Computed values

| crystal | space group | system | functional | remark | result |
|---|---|---|---|---|---|
| zinc-blende SiGe | F-43m | vanadium in an interstitial position, ordered alloy, q = +1, S = 2, approximately Td symmetry | r2SCAN on HSE06 geometries | the ground state is unsure; a mean over unlike nuclei or directions | total germanium spin population 0.67 electrons; total silicon spin population 0.62 electrons; total vanadium spin population 2.71 electrons |
| hexafluorobutadiene adsorbed on bare MgO(100) | - | coverage 0.71 per nm², intact | RPBE-D3//r2SCAN+rVV10 | not checked against measurements; at best metastable, as a reacted form is lower in r2SCAN+rVV10 | E<sub>ads</sub> (negative for stable adsorption) -0.53 eV |
| free-standing 2H-MoS<sub>2</sub> ML with Ni at one Mo site and an H atom adsorbed beside it | - | - | dielectric-dependent range-separated hybrid r2SCAN | such values missed their lab check | trap level E<sub>t</sub> − E<sub>v</sub> (1-/2-) 2.91 eV; trap depth E<sub>c</sub> − E<sub>t</sub> (1-/2-) -0.15 eV; (-1/-2) charge transition level relative to the vacuum level -3.75 eV |
| wurtzite ZnO with Be on 25% of the cation sites | - | (0001) film at +1% biaxial strain, one quasi-random Zn36Be12O48 cell, lowest unconstrained path found for polarization reversal in 48 formula units | r2SCAN meta-GGA | not checked against measurements | polarization switching barrier 51.4 meV per formula unit |
| monoclinic HfO2 | P21/c | Nb on Hf's site next to Si on Hf's site, net spin 2 μB at charge -1 and 1 μB at charge -2, in a metastable form at charge -2 | r2SCAN meta-GGA | from an extrapolated curve; such barriers missed their lab check, and real ones can be far lower | classical electron trapping barrier from configuration-coordinate potential energy curves, defect charge -1 before capture 0.15 eV; Marcus activation energy for electron capture by the defect in charge state -1 0.16 eV |
| [Au(C<sub>2</sub>HO<sub>4</sub>)(H<sub>2</sub>O)<sub>3</sub>]2+ cation in aqueous media | - | square planar, singlet, ligand bound by 1 carboxyl O, protonated at carboxyl O; ligand, in any protonation state: oxalate | ωB97M-V/SMD//B3LYP-D4 with no outer waters | - | q<sub>IAO</sub>(Au) 1.59 e; q<sub>IAO</sub>(ox) -0.44 e; average intrinsic atomic orbital (IAO) charge per coordinated water molecule 0.28 e; IAO charge on the most positive H 0.478 e |
| Si(100)-(2×1), with one H on each dimer atom | - | etch step (*Si)2(*SiH)SiBr + Br2(g) → (*Si)2SiBr2 + *SiHBr (Br2 breaking the Si-Si dimer bond), 1.18 nm² cell | r2SCAN+rVV10 | the molecule's second half may instead land elsewhere or escape | vibrational zero-point correction to the product energy with respect to the infinitely separated reactants 0.04 eV |
| Ga-site Sn with added F close to the a-HfO<sub>2</sub>/a-InGaZnO<sub>4</sub> interface | - | at a depth of 6.2 Å in amorphous InGaZnO<sub>4</sub> from interface 1 | HISS | one site in one model; not checked against measurements | passivation energy with respect to molecular F<sub>2</sub> for E<sub>F</sub> at midgap of amorphous InGaZnO<sub>4</sub> (exothermic < 0) -1.51 eV; reaction energy for passivating the defect with HF and liberating 1/2 H<sub>2</sub>, Fermi level at the middle of the amorphous InGaZnO<sub>4</sub> band gap (exothermic negative) 1.53 eV |
| monoclinic (P21/c) ZrO2 with La on 6.25% of the cation sites, Sc on 6.25% of the cation sites and compensating vacancies on 3.12% of the O sites | - | stress-free, one quasi-random Zr28La2Sc2O62 cell | r2SCAN+rVV10 | - | average Bader charge of La 2.15 e; average Bader charge of Zr 2.67 e; average Bader charge of Sc 2.11 e; average Bader charge of O -1.35 e |
| Pd2In | Pnma | - | r2SCAN meta-GGA | not checked against measurements | areal ballistic conductance for transport normal to the (111) plane 0.593 ×10¹⁵ S/m²; direction-averaged specific Sharvin conductance 0.585 ×10¹⁵ S/m² |
| niobium carbide NbC | Fm-3m | single additional Ga atom, in a C site, the original C pushed off it | r2SCAN meta-GGA | - | Bader charge on Ga -0.41 e; Ga magnetic moment 0 μ_B; Ω<sub>rel</sub> 19.5 Å3; nearest Ga–C separation 1.94 angstrom; nearest Ga–Nb separation 2.44 angstrom |
| O vacancy with Mg in place of Hf beside it near the interface of amorphous HfO2 on amorphous SiO2 | - | at a depth of 0.3 Å in amorphous HfO<sub>2</sub> from interface 1 | r2SCAN meta-GGA | one site in one model; the glass itself may hold the carrier; the same calculation in HSE06 missed its lab check | (0/-2) charge transition level above the VBM of amorphous HfO<sub>2</sub> 3.63 eV |
| Si-N bond breaking by H2O (aqueous, Si3N4 cluster model Si(OH)<sub>3</sub>-NHSiH<sub>3</sub>) | - | in water alone, 1 additional explicit solvent water, associative mechanism | LC-ωPBE-D3(BJ)/SMD//B3LYP-D4 | this method missed its lab check; ωB97M-V's Si-N barriers are far below those from measured etch rates | Gibbs free energy barrier at 25 °C (largest rise from the reactants or any preceding minimum) 95.8 kJ/mol; log10 of the reaction rate per bond in 1/s from the Eyring equation for pure water at 25 °C -4.0 |
| gaseous Ti(NHMe)(NMe2)3⁺ | - | doublet, cation of: tris(dimethylamido)(methylamido)titanium | ωB97X-D3(BJ) | - | Hirshfeld charge on Ti 0.53 e; summed Hirshfeld atomic charges of the methylamido ligand -0.02 e; lowest Hirshfeld charge on a single dimethylamido ligand 0.04 e; max. Hirshfeld charge per NMe₂ ligand 0.39 e; Hirshfeld spin on Ti -0.03; methylamido ligand spin population (Hirshfeld) 0.02 |
| a-InGaO (In:Ga = 1:2) | - | Ga atom (bonded to 5 O; 3.48 Å from the defect) at an O vacancy holding one H (charge -1; as H on metal; the missing O was bonded to 1 In and 3 Ga; nearest metals Ga at 1.7 Å, Ga at 1.9 Å, Ga at 2.2 Å, In at 2.5 Å and Ga at 3.4 Å) | HSE06 on r2SCAN geometries | such values missed their lab check; a learned potential made the glass; it may ionize in a larger cell; metals trap two of the electrons, and in HSE06 such forms are almost never as stable as charge +1 | ⁷¹Ga QCC (C_Q) 20.3 MHz |
| a-GaZnO (Ga:Zn = 5:1) | - | Ga atom (bonded to 5 O; 3.25 Å from the defect) at interstitial H (charge -1; as H on metal; nearest metals Ga at 1.6 Å, Zn at 2.2 Å, Zn at 2.8 Å, Ga at 2.9 Å and Ga at 3.0 Å) | HSE06 on r2SCAN geometries | such values missed their lab check; a learned potential made the glass; usually not the lowest form at this charge | ⁷¹Ga QCC (C_Q) 20.9 MHz |